Q: What does DFT-PBEsol give for LuRu2 intermetallic (Fd-3m, no. 227)?
A: The lowest optical phonon frequency at Γ (imaginary shown as negative) is 46.07 1/cm.